Computed values

Task: estimate the r2SCAN meta-GGA result for a Sb_Se center in orthorhombic Mg₂SSe₂Zn (Cmc2₁, no. 36) (1 out of 16).
Answer: net μ_spin per cell 1 μ_B and highest spin magnetic moment among all atomic sites 0.292 μ_B